DFT results

Q: What does HSE06 give for a magnesium–magnesium defect pair (Mg_Al–Mg_Al) in sapphire (aluminium oxide) (charge 0, spin 1, about Ci symmetry, nucleus: O with 4 Al at 1.85 to 2.00 Å, 2.62 Å from the atom with the most spin, mean of 2 alike)?
A: The isotropic ¹⁷O hyperfine constant A_iso is -0.70 MHz, the ¹⁷O anisotropic hfi parameter (A∥ − a)/2 is -2.62 MHz, the ¹⁷O NQCC is 2.18 MHz, the quadrupolar asymmetry parameter ηQ is 0.57, the local spin population from Voronoi analysis is 0.026 electrons and the PAW-sphere p spin population of the atom is 0.025 electrons.

Q: What does DD-PBE0 on HSE06 geometries give for a silicon–scandium defect pair (Si_Hf–Sc_Hf) in ferroelectric orthorhombic hafnium dioxide (charge -2, spin 1/2, about C1 symmetry, nucleus: O with 1 Si at 1.70 Å and 2 Hf at 2.09 to 2.24 Å, 1.7 Å from the atom with the most spin) (remark: the electron may be partly the host's own)?
A: The isotropic ¹⁷O hyperfine constant A_iso is -38.5 MHz, the ¹⁷O anisotropic hfi parameter (A∥ − a)/2 is -6.53 MHz and the local spin population from Voronoi analysis is 0.040 electrons.